formula  symmetry  system  functional  remark  result
Ru2Ir  P-3m1  (0001) surface, 19.7 Å film  PET-OMat-S (machine-learned potential)  -  surface energy 2.75 J/m2
BaSi2  P6/mmm  (11-20) surface, 4.1 Å film  DFT-PBE  -  density of states within about 0.2 eV of the Fermi level 0.380 states/eV per atom
MgSiSb$_2$  Pna2$_1$, orthorhombic  -  MACE-MPA-0+D3(BJ) (machine-learned potential)  -  formation energy 0.02 eV/atom
HfSeTe  P3m1, trigonal  atomically thin sheet, layer count 2  DFT (LDA)  -  density of states within about 0.2 eV of the Fermi level 0.200 states/eV per atom
Zn$_4$GeSiO$_8$  I$\bar{4}$, tetragonal  neutral missing oxygen atom (next to 1 Si), 28 atoms per supercell  DFT-PBEsol  -  largest shift of a host atom 0.352 Å
Mo$_2$S$_3$Se  Pmm2, orthorhombic  -  r²SCAN+D3(BJ)  -  lattice constant a 3.201 Å; lattice constant b 12.53 Å; lattice constant c 5.542 Å
Al$_3$PAs$_2$ (11$\bar{2}$0) surface  P3m1, trigonal  4.0 Å thick layer  SevenNet-l3i5 (machine-learned potential)  -  surface energy 0.62 J/m2
IrAl$_3$ (11$\bar{2}$0) surface  P6$_3$/mmc, hexagonal  8.6 Å thick layer  DFT-PBEsol  -  work function 4.60 eV
Nb$_2$CN (110) surface  P4/mmm, tetragonal  8.8 Å thick layer  PET-OMAD-S (machine-learned potential)  -  surface energy 1.19 J/m2
A15 Nb$_3$Ge  -  -  DFT (LDA)  doubtful  density of states within about 0.4 eV of the Fermi level 1.021 states/eV per atom
SnGe$_2$STe$_2$  Cm, monoclinic  -  AM05  doubtful: it includes the strain energy of another functional's geometry  formation energy -0.16 eV/atom
B11 TiCu  -  -  DFT-PBE  -  density of states within about 0.4 eV of the Fermi level 0.622 states/eV per atom